At the HSE06 (with PBE's spin-orbit coupling added) level, Rb2GeTeO6 (R3) (gap: HSE06, wavelength: 589, thickness: 500) shows a calculated lowest direct gap minus fundamental gap (SOC included) of 0.17 eV.

At the HSE06 (with PBE's spin-orbit coupling added) level, Cu$_2$LiI$_3$ (No. 44) (gap: HSE06, wavelength: 589, thickness: 500) shows a calculated lowest direct gap minus fundamental gap (SOC included) of 0.00 eV.